[DFT-r2SCAN] TiAlGe [Cmcm]: λ_ep⟨(ħω)²⟩ = 225 meV², ω_log (r2SCAN, with any SOC correction) = 23.4 meV
[DFT-r2SCAN] Mg3WN4 [Pmn2_1]: κ_L along a at 300 K (BTE, r2SCAN) = 38.72 W/(m·K), κ_lat,b (300 K, BTE, r2SCAN) = 31.64 W/(m·K), lattice contribution to the c-axis thermal conductivity at 300 K from Boltzmann transport theory at the r2SCAN level = 41.79 W/(m·K), MFP below which phonons contribute 50% of κ_lat at 300 K (r²SCAN, BTE) = 207.7 nm, average lattice thermal conductivity κ_L at 300 K without isotope scattering (Boltzmann transport equation, r2SCAN) = 38.78 W/(m·K), 4ph scattering rate Γ_4ph normalised by the total rate for heat-carrying modes at 300 K (BTE with r2SCAN force constants) = 2.0 %
[r2SCAN+D4] AsTeSe4 [C2/m]: formation energy = 0.01 eV atom⁻¹
[DFT-r2SCAN] Ba2BiInSe5 [Cmc2_1], (021) surface plane (remark: perhaps lowered by a distortion): surface energy σ = 0.49 J/m2
[r2SCAN+U] infinite-layer CaCuO2: calculated energy band gap = 0.85 eV; vs experimental value: band gap = 1.5 eV
[DFT-r2SCAN] Ca2PdCu [P2_1/m]: rms Fermi velocity = 6.37 10⁵ m/s, plasma frequency ω_p along a = 3.47 eV, plasma frequency along the b axis = 5.04 eV, plasma frequency ω_p along c = 4.03 eV
[DFT-HSE06] double perovskite Ba2InNbO6: volume per atom = 14.2 A^3/atom
[DFT-r2SCAN] Y5Ir2O12 [C2/m]: volume per atom = 13.2 A^3/atom
[r2SCAN+rVV10] Zn2SnSe4 [I-42m]: formation energy = -0.64 eV atom⁻¹
[DFT-PBEsol] Ti3Pd2 [P4/mmm]: incompressibility = 160 GPa
[Boltzmann equation in the hybrid HSE06] TlPrTe2 [R-3m]: coherence (tunnelling) conductivity normalised to total κ_L at 300 K (HSE06 + BTE) = 8.57 %, κ_L,max/κ_L,min at 300 K (HSE06, BTE) = 1.44, lattice thermal conductivity along the least conductive direction at 300 K (BTE, HSE06) = 0.64 W/(m·K), mean relative phonon linewidth at 300 K (BTE, HSE06) = 4.38 %, average lattice thermal conductivity at 300 K (HSE06) = 0.832 W/(m·K)
[r2SCANh] Ca6SnO8 [Fm-3m] (remark: without LO-TO splitting): highest-frequency Γ mode without LO–TO splitting = 558 cm-1
[DFT-r2SCAN] BaNb4O10 [P1]: mass per unit volume = 5.47 g/cm³, E_compound − E_competing phases = 73 meV/atom, cohesive energy = 6.64 eV atom⁻¹
[AMSET without the carriers' screening of phonons (r2SCAN's bands fitted to HSE06's, with spin-orbit coupling)] CuAu-I ordered InGaAs2: AMSET hole drift mobility at T = 300 K = 354 cm² V⁻¹ s⁻¹, p-type PF_max (AMSET, 300 K) = 16.8 μW/(cm K²), AMSET thermopower at 300 K for 10¹⁹ cm⁻³ hole doping = 217 μV/K, ZT_max (p-type, T = 300 K, κ_ph assumed) = 0.30, μ_h (AMSET, 300 K, second-best axis) = 415 cm² V⁻¹ s⁻¹, hole POP scattering rate at 300 K (undoped crystal) = 13.1 per ps
[Boltzmann equation in the hybrid HSE06] CrSbO4 [Cmmm], temperature: 300 (remark: without scattering by spins): average lattice thermal conductivity at 300 K from the Boltzmann transport equation (HSE06) = 54.89 W/(m·K), lattice thermal conductivity along the least conductive direction at 300 K (BTE, HSE06) = 35.78 W/(m·K), κ_L,max/κ_L,min at 300 K (HSE06, BTE) = 2.23
[DFT-r2SCAN] CaRuSi [P4/nmm]: volume per atom = 20.0 A^3/atom